formula & symmetry & theory & remark & energy of mixing from CaCrO4 and SrCrO4 in the Imma structure [meV/atom] \\
\hline
SrCaCr2O8 & C2/m & LDA+U & doubtful: it includes the strain energy of another functional's geometry & -0.483 \\